DFT results

rev-vdW-DF2 gives CHOH* on Al/Ru-terminated RuAl(110) an adsorbate net charge from Bader charge analysis of -0.70 e, a Δφ on adsorption at 1.01 nm² per adsorbate of -0.35 eV and a maximum harmonic vibrational wavenumber of the adsorbate of 3497 cm⁻¹.
LAK ΔSCF on r²SCAN geometries predicts that a hydroxyl's O at interstitial H (charge +1) in a-InGaZnO4 cooled at a rate of 3 × 10¹² K/s (remark: a learned potential made the glass; some sites include a lasting rearrangement of the glass) has an O 1s XPS BE shift variability between sites (1 SD, n = 33) of 0.30 eV.
r²SCAN on r²SCAN+rVV10 geometries predicts that a slab model of the antipolar orthorhombic Pbca Hf0.5Zr0.5O2 (011) surface (free-standing, 3 cation layers) (Miller indices referred to a 10.0 × 5.2 × 5.1 Å cell, alternating Hf and Zr planes, clean surface) (remark: not checked against measurements; the film left that phase as it relaxed, and what it became depends on the search) has an abs(E_vac(top face) − E_vac(bottom face)) of 0.02 eV.
rev-vdW-DF2 gives W(CH3)6 on the Si-terminated (112) surface of tetragonal WSi2 bearing 4.8 CH3 species per nm² (periodic surface cell of 1.24 square nanometres) an adsorbate net charge from Bader charge analysis of 0.00 e, an adsorption-induced work function change of 0.11 eV and a maximum harmonic vibrational wavenumber of the adsorbate of 3052 cm⁻¹.
DFT (r2SCAN) predicts that a Ga atom (bonded to 4 O; 3.36 Å from the defect) at an O vacancy holding two H (charge 0; as two H on metals; the missing O was bonded to 2 Ga and 1 Zn; nearest metals Ga at 2.0 Å, Zn at 2.0 Å, Ga at 2.3 Å, Ga at 3.2 Å and Ga at 3.2 Å) in a-GaZnO (Ga:Zn = 2:1) (remark: such values missed their lab check; a learned potential made the glass) has a ⁷¹Ga quadrupole coupling constant (C_Q) of -19.6 MHz and an electric field gradient asymmetry parameter of 0.33.
PBE0-D3(BJ)//ωB97X-D3(BJ) predicts that the gas-phase protolysis Ir(cod)Cp + HI → Ir(cod)I + CpH (cod: 1,5-cyclooctadiene) (remark: the same calculation in ωB97M-V missed its lab check on transition metals' reaction enthalpies) has a ΔH_rxn at 298 K of 73.3 kJ mol⁻¹.
DFT (r2SCAN) gives Al3Sc in Pm-3m (L1_2 structure, at 4 GPa hydrostatic pressure, uniaxial tension along [100], other stresses relaxed, stress and strain measured from the pressurized state) (remark: past the first instability in r2SCAN) a [010] lateral strain at a longitudinal tensile strain of 30% of -3.8 %, a [010] lateral strain at a longitudinal tensile strain of 32.5% of -4.0 % and a [010] lateral strain at a longitudinal tensile strain of 35% of -4.4 %.
rev-vdW-DF2//r²SCAN+rVV10 gives the reaction CH3* + H* → CH4(g) (recombinative desorption) at two bonded surface atoms (B-CH3 and N-H) on otherwise unpassivated GaN(10-10) surface (1.32 nm² simulation cell) (remark: r2SCAN+rVV10 missed its lab check on barriers) an activation barrier of 2.08 eV and an energy barrier of the reverse surface reaction, from adsorbed products of 1.84 eV.
r²SCAN+rVV10 gives a surface O atom (bonded to H and Si, and to Al of the adsorbate; donating an H bond to N; 0.1 Å below the adsorbate-free surface's top heavy atom) beside intact adsorbed AlMe3 on (0001) face of beta-Si3N4 bearing 6.0 OH and 6.0 NH species per square nanometre (surface coverage 0.67 nm⁻²) (remark: the surface is metastable, as it has a lower form) a length of the O–H bond of 1.01 Å, a length of the O–Si bond of 1.66 Å, a distance from surface O to the bonded Al atom of the adsorbate of 1.96 Å and a donated H-bond length (H···N) of 1.68 Å.
TASK on r²SCAN geometries gives InGaZnO4 (R3m) containing 1.4×10²¹ cm⁻³ of Y_Ga defects (11.1% of Ga sites) (crystalline, Ga and Zn in distinct layers, ordered neutral dopants, lattice constants fixed at pristine r2SCAN values, SOC neglected) (remark: not checked against measurements) a number of free carriers per dopant atom in the host bands of 0.00.
DFT (PBEsol) predicts that the band of the Hf-O stretch of OH bonded to Hf (mixed with the motion of the slab's own bonds; the higher in wavenumber of 2 such; one mode per cell) at the reacting site before the step O-H* + O-Hf(OH)3* → (O)2Hf(OH)2* + H2O (earlier: HfCl4 binds at O-H and loses Cl as HCl, then H2O replaces the grafted group's Cl with OH, releasing HCl (three times)) on amorphous SiO2 slab bearing 4.1 OH per square nanometer of surface (slab model with a cell area of 1.5 nm²) (remark: such values missed their lab check in r2SCAN+rVV10; one small patch, and a learned potential made the glass; less sure, as it couples to atoms that were held) has a harmonic frequency ω of 699 cm⁻¹.
DFT (r2SCAN) gives Si on Ga's site next to interstitial N in wurtzite GaN in P63mc (charge +1, Cs symmetry, local vibrational mode: the 6th highest of 11, mostly of atoms other than the defect's N and Si) (remark: may lie within the host's longitudinal optical band) a fraction of the mode's kinetic energy on one N atom 1.35 Å from the defect N atom of 0.50, a mode kinetic energy fraction on N at 1.78 Å from the defect Si atom (higher value of 2 such neighbors) of 0.19, a proportion of the vibrational mode's kinetic energy localised on the silicon of the defect of 0.06, a kinetic energy distribution (KED) fraction for the more weakly contributing of 2 N atoms located 1.78 Å from the defect Si of 0.04 and a fraction of the mode's kinetic energy on a nearby Ga atom of 0.02.